TlSbF$_6$ (R$\bar{3}$, #148); DFT-PBEsol; calculated E$_g$: 4.1 eV
α-V$_2$O$_5$ (Pmmn, #59); PBEsol+DMFT; maximum PM-phase persistent d-shell moment: 0.051 Bohr magnetons; largest instantaneous d-shell magnetic moment: 1.463 Bohr magnetons
Al$_2$SiO$_5$ (Cmcm, #63), same cell size and shape as Al$_2$TiO$_5$; DFT-PBEsol; m$_e$*: 0.37 m₀
PtFe$_2$Ni$_5$ (Cmmm, #65); DFT-PBEsol; average DOS within approximately ±0.2 eV of the Fermi level: 1.056 states/eV per atom; spin polarization near the Fermi level: -64.33 %; maximum local spin moment: 2.870 Bohr magnetons; MCA energy (positive for easy-axis anisotropy): -0.202 meV/atom; magnetocrystalline anisotropy energy per unit volume (positive values favor an easy axis): -2.860 MJ/m³; local orbital moment on the most magnetic species: 0.069 Bohr magnetons
zinc-blende MgSe (F-43m), -1.5% biaxial strain in the (001) plane; DFT-PBEsol; volume: 26 A^3/atom
BaAl$_2$ZrO$_6$ (P2$_1$/c, #14); rigid-ion Morse (force field); volume: 13 A^3/atom
Pt$_3$Ni (P4/mmm, #123), uniaxially strained by +0.8% along [001]; DFT-r2SCAN; average DOS within approximately ±0.2 eV of the Fermi level: 0.809 states/eV per atom; Fermi-surface average of v$_F$: 4.928 10⁵ m/s; spin polarization near the Fermi level: -29.23 %; maximum local spin moment: 1.066 Bohr magnetons; E$_{strain}$: 0.542 meV/atom; uniaxial tensile stress (negative in compression): 1.507 GPa
Fe$_4$Pt$_4$Ni (I4/mmm, #139); r2SCAN-L; magnetic moment: 1.5 μB/atom